delta-gadolinium pyrosilicate (space group No. 62) / DFT-r2SCAN (remark: the magnetic order is undecided) / largest atomic moment 6.85 μB / magnetisation 0.00 T / lead of parallel spins over the best other order -1 meV per magnetic atom